First-principles data

DFT (r2SCAN) gives trigonal KMgSbBr6 (P312) (remark: doubtful) an orientationally averaged effective hole mass (harmonic average) of 6.205 m₀. DFT (LDA) gives the (11-20) surface of RuCo2Ag (P3m1) (6.6 Å film) a work function of 4.44 eV. DFT (LDA) gives tetragonal BaPbNb2O6 (P4/mmm) a mean density of states in a window of roughly ±0.4 eV centred on E_F of 0.299 states/eV per atom. DFT (PBEsol) predicts that a trigonal BaAlSnH(11-20) slab (P3m1) (t_film = 4.6 Å) has a calculated bandgap energy of 0.32 eV. AM05 gives Se_P in cubic Sr3MgP (Pm-3m) (1/8 substitution) (remark: doubtful: it includes the strain energy of another functional's geometry) an energy of substitution of -1.22 eV. DFT (LDA) predicts that Ti6MoCu (I4/mmm) has a mean density of states in a window of roughly ±0.2 eV centred on E_F of 1.238 states/eV per atom. DD-r²SCANH gives tetragonal Rb2GeCl4Br2 (I4/mmm) a calculated electronic gap between occupied and empty levels of 4.181 eV. hybrid DFT (HSE06) predicts that the (11-20) surface of Mg2YCu2Ge2 (R-3m) (8.4 Å film) has a work function of 3.81 eV.